{"compound": "tetragonal Au6PtCd", "space_group": "No. 139", "method": "MS0", "density of states within about 0.2 eV of the Fermi energy [states/eV per atom]": 0.320}
{"compound": "rhombohedral Cu2Mo2Nb3", "space_group": "No. 160", "system": "4.5 GPa", "method": "PET-OMAD-S (machine-learned potential)", "mean atomic volume [Å³/atom]": 15.2}
{"compound": "rhombohedral Ga4BAs4Sb", "space_group": "No. 160", "method": "MACE-MPA-0 (machine-learned potential)", "elastic tensor component C44 [GPa]": 29.07, "polycrystalline Poisson's ratio ν (Hill average)": 0.297, "theoretical Vickers hardness (H_v, empirical model) [GPa]": 4.673, "polycrystalline longitudinal sound velocity [km s⁻¹]": 4.551, "isotropic aggregate V_S [km s⁻¹]": 2.447, "θ_D from the mean sound velocity [K]": 286.7}
{"compound": "monoclinic C2CdN2Se2", "space_group": "No. 12", "system": "0.5 GPa", "method": "r2SCAN+D3(BJ)", "mean atomic volume [Å³/atom]": 19.4}
{"compound": "WTi2IrO8", "space_group": "Cmm2", "system": "-1.5% uniaxial strain along [001]", "method": "PET-OMAD-S (machine-learned potential)", "mean atomic volume [Å³/atom]": 10.6}
{"compound": "BaSrAgCuO4", "space_group": "Pmmm", "method": "PBEsol+DMFT", "calculated energy gap [eV]": 0.00}
{"compound": "monoclinic Cd4CaSr3O8", "space_group": "No. 6", "system": "lattice parameters set to Sr3CaZn4O8 values", "method": "r2SCAN", "calculated energy gap [eV]": 1.21}
{"compound": "orthorhombic TiHfGe2O8", "space_group": "No. 44", "system": "biaxially strained by +1.5% in the (001) plane", "method": "r2SCAN", "energy relative to the unstrained structure [meV/atom]": 5.120, "average in-plane normal stress (+ tensile, − compressive) [GPa]": 5.337}
{"compound": "SnZnSe2", "system": "sheet", "method": "PBEsol", "average in-plane Young's modulus of the sheet [N/m]": 49.62}
{"compound": "rhombohedral CrTi3B4", "space_group": "No. 166", "method": "SCAN", "remark": "doubtful: it includes the strain energy of another functional's geometry", "E_f [eV atom⁻¹]": -0.34}
{"compound": "orthorhombic Ga2CuTi", "space_group": "No. 63", "system": "lattice parameters set to ScCuGa2 values", "method": "HSE06", "calculated energy gap [eV]": 0.00}
{"compound": "rhombohedral ZnPbSSe", "space_group": "No. 160", "system": "lattice parameters set to HgZnSSe values", "method": "HSE06", "calculated energy gap [eV]": 1.13}